DFT results

CuPt4 in I4/mmm by DFT (PBEsol) => atomic volume 14 Å³/atom
Cd2HgTe3 in P-4m2 by DFT (r2SCAN) => lowest Γ-point phonon frequency excluding acoustic modes (imaginary reported as negative) 20.03 cm-1, Tr(κL)/3 at 300 K 1.233 W m-1 K-1, κL (⊥ c, 300 K) 1.361 W m-1 K-1, c-axis lattice thermal conductivity at 300 K 0.978 W m-1 K-1, orientation-averaged phonon thermal conductivity at 300 K for isotopically pure material 1.238 W m-1 K-1
Cl3Cs2Tl in Immm by DFT (r2SCAN) (remark: doubtful) => direction-averaged hole mass mh (harmonic mean) 1.477 m_e
CaCoO6Pt in P312 by DFT (PBEsol) => lowest Γ-point phonon frequency excluding acoustic modes (imaginary reported as negative) 158.7 cm-1
SbScSnTe4 in R3m, -1% axial strain in the [0001] direction by r²SCAN+rVV10 => cell length a 4.280 Å, unit cell dimension c 41.31 Å, crystal density 6.049 g/cm^3, mean nearest-neighbour distance 2.976 Å, distance from scandium to the closest atom in its first coordination shell 2.885 Å, longest Sc–X distance (X = first-shell neighbor) 3.034 Å
Ge3In2O12Rb2Si in P1 by DFT (PBEsol) (remark: without LO-TO splitting) => highest-frequency Γ mode without LO–TO splitting 942 cm-1
Ni2AuCu3 in P4/mmm by OFR2 => DOS within ~0.2 eV of EF 0.694 states/eV per atom
HfSSe3Sn in Cm by HSE06+D3(BJ) => computed electronic band gap 1.0 eV
Cd4SSe3Te2Zn2 in C2 by hybrid DFT (HSE06) => atomic volume 28 Å³/atom
CdSSe3Zn3 in R3m by SevenNet-l3i5 (machine-learned potential) => atomic volume 22 Å³/atom
Cd3Mg2SeTe4 in I-4m2, at 2 GPa by DFT (r2SCAN) => cell length a 4.507 Å, unit cell dimension c 31.08 Å, crystal density 5.129 g/cm^3, mean nearest-neighbour distance 2.720 Å, distance from selenium to the closest atom in its first coordination shell 2.586 Å, longest Se–X distance (X = first-shell neighbor) 2.586 Å
Ca2Li3 in P-3m1 by PET-MAD-S 1.6 (machine-learned potential) => formation enthalpy 0.1 eV atom⁻¹